Computed values

Sr(001)/Al-terminated Nb2AlC(0001) / r2SCAN+rVV10 / work of interfacial separation per unit area 1.44 J/m2 / work of adhesion (capped at twice the metal surface energy) 0.84 J/m2 / θc 0 deg / film–substrate separation 2.61 angstrom
Fm-3m Rh(100) on Pbca PdS2(001) / r2SCAN+rVV10 with HSE06 band edges (remark: this method failed a lab check: a barrier's change between two metals on one substrate) / Schottky barrier Φn 0.35 eV / Schottky barrier Φp 0.56 eV
crystalline W3YN4 on amorphous HfO2 with 7 O/nm² between them / r2SCAN (remark: a learned potential made the glass) / separated-electrode WF 4.360 eV
Hf2Ga on AlGaN2(10-10) / r2SCAN / interfacial energy per unit area (γ_int) -0.77 J/m2
As(0001) contact to 1L-α-In2Se3 (octahedral In down) / r2SCAN+rVV10 / work of adhesion W_adh for rigid separation 0.273 J/m2 / vertical separation dz at the interface 3.25 angstrom / WF of the contact 4.727 eV / vacuum level shift on adding the 2D layer -0.829 eV
Au3Zn on ZnO(000-1) / r2SCAN / interfacial energy per unit area (γ_int) 1.06 J/m2
I-42d CaGeN2(001) on P-43m Cu3VS4(100) / r2SCAN+rVV10 / minimum distance across the interface d_min 1.84 angstrom
Ga0.9Y0.1O1.5 in contact with 1L-WSe2 / dielectric-dependent PBE0 (remark: a learned potential made the glass; this method failed its lab check) / calculated Eg of the dielectric 4.875 eV
Pm-3m FeRh(110) on R-3m CdCN2(01-12) / r2SCAN+rVV10 (remark: this method failed a lab check: work of separation) / interface separation energy 1.15 J/m2
PdS2 on MoSTe / r2SCAN+rVV10 with HSE06 band edges (remark: this method failed a lab check: barrier for holes) / valence-band edge of the bottom layer above that of the top layer 1.401 eV
P63/mmc AlTi4N3(0001) on P-31m PbSb2O6(11-20) / r2SCAN+rVV10 with HSE06 band edges (remark: this method failed a lab check: a barrier's change between two metals on one substrate) / Schottky barrier Φn 0.26 eV / Schottky barrier Φp 2.96 eV
Pnma LaScO3(100) on P42/mnm IrO2(100) / r2SCAN+rVV10 (remark: this method missed its lab check) / ion-clamped dielectric constant of the film perpendicular to its plane 4.66
In(101)/YPO4(100) / r2SCAN+rVV10 / film–substrate separation 2.42 angstrom
Pnma MoO3(100)/I-42d MgSiAs2(001) heterostructure / r2SCAN+rVV10 with HSE06 band edges / valence-band edge of the film above that of the substrate -1.61 eV / conduction-band edge of the film above that of the substrate -0.17 eV
I4/mmm TiH2(112) on C2/m Ga2O3(100) / r2SCAN+rVV10 (remark: this method failed a lab check: work of separation) / interface separation energy 1.58 J/m2
F-43m CdTe(100) with a Pnma NiGe(001) overlayer / r2SCAN+rVV10 with HSE06 band edges (remark: this method failed a lab check: a barrier's change between two metals on one substrate) / Schottky barrier Φn 0.64 eV / Schottky barrier Φp 0.65 eV
P42/mnm TaO2(100) on P63mc GaN(11-20) / r2SCAN+rVV10 (remark: this method failed a lab check: work of separation) / interface separation energy 2.13 J/m2
F-43m TiPtSn(110) on P212121 Ag2SiO3(011) / r2SCAN+rVV10 / interface separation energy 2.66 J/m2 / minimum distance across the interface d_min 1.84 angstrom / dipole potential step across the interface 0.61 eV
Pm-3m FeCo(110) on P63/mmc RhTe(10-10) / r2SCAN+rVV10 / interface separation energy 2.34 J/m2 / minimum distance across the interface d_min 2.53 angstrom / contact potential across the interface 0.21 eV
YSb on InGaAs2(001) / r2SCAN with HSE06 band edges (remark: this method failed a lab check: a barrier's change between two contacts on one III–V crystal; this method failed a lab check: a barrier's change between two nitrides or other such compounds on Si or Ge) / Schottky barrier Φn -0.42 eV / Schottky barrier Φp 0.94 eV
Fd-3m LaMg2(111) on P63/mmc MoTe2(0001) / r2SCAN+rVV10 (remark: this method failed a lab check: work of separation) / interface separation energy 1.10 J/m2
TaNi3 on 6H-SiC(000-1) / r2SCAN with HSE06 band edges (remark: this method failed its lab check) / Schottky barrier Φn 0.72 eV / Schottky barrier Φp 2.19 eV
interface between CoSn2 and ZnO(0001) / r2SCAN with HSE06 band edges (remark: this method failed its lab check) / Schottky barrier Φn -0.14 eV / Schottky barrier Φp 2.64 eV
Nb(110) on TaN-ended TaN(11−21) (ε-TaN structure) / r2SCAN+rVV10 (remark: this method failed its lab check) / work of interfacial separation per unit area 3.93 J/m2 / work of adhesion (capped at twice the metal surface energy) 3.93 J/m2 / θc 54 deg
Fm-3m Pt(100) on I41/amd In2S3(001) / r2SCAN+rVV10 (remark: this method failed a lab check: work of separation) / interface separation energy 1.80 J/m2
crystalline V3Ta/Al2O3, with 7 O/nm² at the interface / r2SCAN (remark: a learned potential made the glass) / separated-electrode WF 5.007 eV / work of adhesion Wad for rigid separation 3.047 J/m2
β-AlGaO3–β-AlGa0.75In0.25O3 heterointerface, coherently strained to (001)-oriented β-AlGaO3 / a dielectric-dependent hybrid+SOC / conduction-band edge of the second layer above that of the first layer -0.490 eV / calculated bandgap of the first layer 6.349 eV / calculated bandgap of the second layer 5.842 eV
YGe on β-Ga2O3(001) / r2SCAN with HSE06 band edges (remark: this method failed its lab check) / Schottky barrier Φn -0.10 eV / Schottky barrier Φp 4.28 eV
P63/mmc Tc(0001) on R-3m YOF(0001) / r2SCAN+rVV10 (remark: this method failed a lab check: work of separation) / interface separation energy 0.68 J/m2
interface between TaNi3 and O-terminated diamond(100) / r2SCAN / interfacial energy per unit area (γ_int) -2.38 J/m2
R-3m Al4C3(0001) with a Fm-3m ThN(111) overlayer / r2SCAN+rVV10 with HSE06 band edges (remark: this method failed a lab check: a barrier's change between two metals on one substrate) / Schottky barrier Φn 0.41 eV / Schottky barrier Φp 1.73 eV
F-43m NbFeSb(110) on I41/amd TiO2(101) / r2SCAN+rVV10 / interface separation energy 1.69 J/m2 / minimum distance across the interface d_min 1.92 angstrom / dipole potential step across the interface -1.06 eV